| compound | case | theory | remark | result |
|---|---|---|---|---|
| CHC* → C2* + H* on the Al-terminated D0₂₃ ZrAl3(110) surface | - | optB88-vdW//rev-vdW-DF2 | not checked against measurements | reaction energy with each species adsorbed separately 0.32 eV |
| Ge(001)-2x1:H | reaction SiH3(g) + H* → SiH4(g) (abstraction by a radical) at a surface Ge atom, 2.56 nm² cell | HSE06-D3(BJ)//r2SCAN+rVV10 with a ωB97M-V cluster correction | not checked against measurements | reaction energy after desorption of the gaseous product, relative to the separated reactants -0.95 eV; energy of the adsorbed products relative to the separated reactants, before desorption -1.26 eV; energy needed to release the adsorbed product into the gas phase 0.31 eV |
| elementary step CF3C(O)CC(CF3)O* → CF2C(O)CC(CF3)O* + F* on the Al/Cu-terminated η2-CuAl(001) surface, with cell axes ordered b < c < a | - | rev-vdW-DF2 | not checked against measurements | reaction energy with each species adsorbed separately -1.92 eV |
| amorphous HfSiO4 | reaction Hf-O + CH3OH → Hf-OCH3 + H-O of one molecule with one Hf-O bond, at one 2.11 Å bond picked as typical, with the attacked Hf bonded to 6 O, and the leaving O to 1 Si and 2 Hf at angles of 92° and 135° to the bond | rev-vdW-DF2 on r2SCAN+rVV10 geometries | the same calculation in r2SCAN+rVV10 missed its lab check on reaction energies; a learned potential made the glass; other bonds change too; the search is unsure in glasses with a metal; the attacked bond doesn't fully break | energy change on reaction, starting from the free gas and the gas-free glass (negative when favoured) 1.44 eV |
| MoH2(ads) → MoH(ads) + H(ads) on tetragonal MoSi2(110) (Mo/Si termination) | - | optB88-vdW//rev-vdW-DF2 | this method puts whole depositions too far uphill | reaction energy with each species adsorbed separately 0.76 eV |
| the reaction CCCHC(CF2)O* → CCCHC(CF)O* + F* on Al/Cu-terminated θ-CuAl2(101) | - | r2SCAN+rVV10//rev-vdW-DF2 | not checked against measurements | reaction energy with each species adsorbed separately -1.96 eV |
| CHC(O)CCHCO* → CHCC(CH)O* + CO* on Ir(100) | - | r2SCAN+rVV10//rev-vdW-DF2 | not checked against measurements | reaction energy with each species adsorbed separately -0.97 eV |
| reaction Ti(CH3C(CH3)O)* → Ti* + CH3C(CH3)O* on Si/Ti-terminated C54-TiSi2(131) (axes a < b < c) | - | r2SCAN+rVV10//rev-vdW-DF2 | this method puts whole depositions too far uphill | reaction energy with each species adsorbed separately 0.79 eV |
| HCOOH(ads) → COOH(ads) + H(ads) on Mo(321) at a CO precoverage of 9.0 nm⁻² | 1.11 nm² cell | rev-vdW-DF2 | not checked against measurements; the surface itself rearranges; the layer rearranges into a higher form than its reference, and a lower one may exist; the layer has a lower arrangement that the search missed; the search may have missed a lower arrangement of the layer | reaction energy with each species adsorbed separately -0.33 eV |
| otherwise H-covered diamond(111) | reaction CH3* + H* → CH4(g) (recombinative desorption) at two neighbouring top atoms (C-CH3 and C-H), 0.88 nm² cell | rev-vdW-DF2//r2SCAN+rVV10 | not checked against measurements; a structure isn't fully relaxed | energy of reaction to the adsorbed products, without desorption 3.22 eV; energy change on desorption of the product molecule (adsorbed → gas) 0.14 eV |
| the reaction CF3C(O)CCO* → CC(CF3)O* + CO* on Rh(100) | - | RPBE//rev-vdW-DF2 | not checked against measurements | reaction energy with each species adsorbed separately -0.97 eV |
| otherwise saturated Cl/Si(001)-(2×1) surface | reaction F* + H* → HF(g) (recombinative desorption) at the two atoms of one dimer (Si-F and Si-H), 2.36 nm² cell | rev-vdW-DF2//r2SCAN+rVV10 | not checked against measurements | energy of the separated products relative to the initial state 2.92 eV; energy of reaction to the adsorbed products, without desorption 2.41 eV; energy change on desorption of the product molecule (adsorbed → gas) 0.51 eV |
| CNH2(ads) → CNH(ads) + H(ads) on Si-terminated Mo5Si3(110) | - | r2SCAN+rVV10//rev-vdW-DF2 | not checked against measurements | reaction energy with each species adsorbed separately 0.38 eV |
| H-free a-SiO_xC_y with 9 at.% C (cell composition Si42C10O64) | reaction Si-O + H2S → Si-SH + H-O of one molecule with one Si-O bond, at one 1.67 Å bond picked for a low transition state and for a low product, with the attacked Si bonded to 4 O, and the leaving O to 2 Si at an angle of 133° to the bond | r2SCAN+rVV10 | this method missed its lab check on reaction energies; the glass is a bond-switching model | energy change on reaction, starting from the free gas and the gas-free glass (negative when favoured) -0.90 eV |
| OH-covered wurtzite ZnO(0001) with 5.6 bridging OH groups per nm² | reaction OH* + HCOOH → O2CH* + H2O (surface group's replacement), 1.08 nm² cell | HSE06-D3(BJ)//r2SCAN+rVV10 | not checked against measurements; the polar slab has an unscreened field | energy change from the separated reactants to the separated products, at the energetically preferred site found -1.13 eV |
| reaction Hf(CH3O)(MeCp)2(CH3)* + H* → Hf(MeCp)2(CH3)* + CH3OH* on Si-terminated HfSi(210) (axes b < c < a) | - | r2SCAN+rVV10//rev-vdW-DF2 | this method puts whole depositions too far uphill | reaction energy with each species adsorbed separately 0.55 eV |
| clean Co(0001) | reaction F* + SiMe3* → SiMe3F (ligand's removal by a reducing agent's fragment; following SiMe3F → SiMe3* + F*; the grafted Si is bonded to three Co of the surface), 0.84 nm² cell | rev-vdW-DF2//r2SCAN+rVV10 | not checked against measurements | reaction energy including product desorption -0.01 eV |
| β-Si3N4(0001) with NH2 at 6.0 × 10¹⁴ cm⁻² and NH at 6.0 × 10¹⁴ cm⁻² | reaction N-H* + N-Ga(NH2)2* → (N)2Ga(NH2)* + NH3 (condensation; following N-H* + GaMe3 → N-GaMe2* + CH4 and then N-GaMe2* + NH3 → N-GaMe(NH2)* + CH4 and then N-GaMe(NH2)* + NH3 → N-Ga(NH2)2* + CH4; the grafted Ga is bonded to one N and one NH2 of the surface), 1.50 nm² cell | HSE06-D3(BJ)//r2SCAN+rVV10 with a ωB97M-V cluster correction | not checked against measurements | energy of the separated products relative to the initial state 0.98 eV; energy of reaction to the adsorbed products, without desorption 0.15 eV; energy change on desorption of the product molecule (adsorbed → gas) 0.83 eV |
| Al3O3N (amorphous) | reaction Al-N + H2 → Al-H + H-N of one molecule with one Al-N bond, lowest found in a search over such bonds | PBE0-D3(BJ) on r2SCAN+rVV10 geometries | the same calculation in r2SCAN+rVV10 missed its lab check on reaction energies; a learned potential made the glass; the search is unsure in glasses with a metal | energy change on reaction, starting from the free gas and the gas-free glass (negative when favoured) -0.16 eV |
| the reaction HfCp2(NH)Cl* → HfCp2Cl* + NH* on Hf/N-terminated HfN(100) | - | RPBE//rev-vdW-DF2 | this method puts whole depositions too far uphill | reaction energy with each species adsorbed separately 1.08 eV |
| (CH3)3CNH2* → CH3C(CH2)(CH3)NH2* + H* on Pt(111) | - | RPBE//rev-vdW-DF2 | not checked against measurements | reaction energy with each species adsorbed separately 0.23 eV |
| Si0.5Ge0.5(100) 2×1 with a single Cl bonded to each dimer atom | etch step H(g) → H (on the site's own Ge), with the surface's Ge-Si and Ge-Cl parted, and Si-Cl formed (the first reaction of H• near the Ge-Si back bond of (*Si)GeCl3; once the site has reacted with 2 Cl2), at a site where one Ge atom starts bonded to Cl at 2.17, Cl at 2.17, Cl at 2.17, Si at 2.52 Å, 1.22 nm² cell | r2SCAN+rVV10 | not checked against measurements; includes the strain of a crowded layer; one random arrangement of the alloy; the path was followed in a higher electronic state | energy change from the separated reactants to the product -1.67 eV |
| elementary step Si(CH3)3(OC(CH3)(CHC(CH3)(O)))* → Si(CH3)3* + acac* over Ni(111) | acac: acetylacetonate | r2SCAN+rVV10//rev-vdW-DF2 | not checked against measurements | reaction energy with each species adsorbed separately 0.16 eV |
| the reaction C2H2* → 2 CH* on Co/Si-terminated CoSi2(110) | - | RPBE//rev-vdW-DF2 | not checked against measurements | reaction energy with each species adsorbed separately 0.19 eV |
| acetylacetonate dissociation acac* → CH3C(O)CHC(CH2)O* + H* on Al-terminated NiAl(100) | acac: acetylacetonate | RPBE//rev-vdW-DF2 | not checked against measurements | reaction energy with each species adsorbed separately -0.76 eV |
| CaMgSi2O6 (amorphous) | reaction Mg-O + HF → Mg-F + H-O of one molecule with one Mg-O bond, lowest found in a search over such bonds | r2SCAN on r2SCAN+rVV10 geometries | the same calculation in r2SCAN+rVV10 missed its lab check on reaction energies; a learned potential made the glass; the search is unsure in glasses with a metal; the attacked bond doesn't fully break | energy change on reaction, starting from the free gas and the gas-free glass (negative when favoured) -1.71 eV |
| AlH(CH3)2(ads) → AlH(CH3)(ads) + CH3(ads) on IrAl(110) (Al/Ir termination, Al precoverage 3.9 nm⁻²) | 1.02 nm² cell | RPBE//rev-vdW-DF2 | this method puts whole depositions too far uphill; it may split as it lands; an adsorbed state may be short-lived | reaction energy with each species adsorbed separately -0.97 eV |
| the reaction Al(CH3CH(CH2)CH3)2(Me-amd)* → Al(CH3CH(CH2)CH3)(Me-amd)* + CH3CH(CH2)CH3* on Al-terminated Ni2Al3(10-11) | Me-amd: N,N'-dimethylacetamidinate | rev-vdW-DF2 | this method puts whole depositions too far uphill | reaction energy with each species adsorbed separately -0.99 eV |
| AlN (amorphous) | reaction Al-N + H2S → Al-SH + H-N of one molecule with one Al-N bond, at one 1.97 Å bond picked as typical, with the attacked Al bonded to 4 N, and the leaving N to 4 Al at angles of 89°, 107° and 112° to the bond | rev-vdW-DF2 on r2SCAN+rVV10 geometries | the same calculation in r2SCAN+rVV10 missed its lab check on reaction energies; a learned potential made the glass; other bonds change too; the search is unsure in glasses with a metal; the molecule falls apart with no barrier | energy change on reaction, starting from the free gas and the gas-free glass (negative when favoured) 4.38 eV |
| (0001)-oriented α-Al2O3 with a hydroxylated surface, 15.3 bridge-bonded OH per nm² | reaction O-H* + Mn(iPr-amd)2 → O-Mn(iPr-amd)* + HiPr-amd (first ligand exchange; iPr-amd = N,N'-diisopropylacetamidinato), 1.37 nm² cell | ωB97M-V//r2SCAN+rVV10 | not checked against measurements | reaction energy after desorption of the gaseous product, relative to the separated reactants -0.41 eV; energy change from the separated reactants to the separated products, at the energetically preferred site found -0.95 eV; energy of the adsorbed products relative to the separated reactants, before desorption -1.43 eV; energy needed to release the adsorbed product into the gas phase 1.02 eV |
| amorphous Hf2Si2O5N2 | reaction Hf-N + H2 → Hf-H + H-N of one molecule with one Hf-N bond, at one 2.05 Å bond picked for a low transition state, with the attacked Hf bonded to 4 O and 1 N, and the leaving N to 1 Si and 2 Hf at angles of 99° and 122° to the bond | rev-vdW-DF2 on r2SCAN+rVV10 geometries | the same calculation in r2SCAN+rVV10 missed its lab check on reaction energies; a learned potential made the glass; other bonds change too; the search is unsure in glasses with a metal; the attacked bond doesn't fully break | energy change on reaction, starting from the free gas and the gas-free glass (negative when favoured) 0.22 eV |
| Si2N2O (amorphous, surface groups per nm²: 1.7 NH2, 3.4 OH, 3.4 NH) | etch step (*NH)(*O)SiF2 + HF(g) + HF(g) → (*NH)SiF3 + *OH + HF(g) (HF breaking the Si-O back bond, with a second HF as the proton's relay; once the site has reacted with 1 HF), at the Si that starts bonded to F at 1.58, F at 1.60, O at 1.62 and N at 1.68 Å, whose 1.62 Å bond breaks, 1.18 nm² cell | rev-vdW-DF2//r2SCAN+rVV10 | not checked against measurements; its edge-sharing tetrahedra may be unusually reactive; one patch of a glass that a learned potential made; one site of one small amorphous model; the surface is metastable, as it has a lower form | relative energy of the separated products (separated reactants = 0) -0.42 eV; reaction energy before product desorption (relative to isolated reactants) -1.07 eV |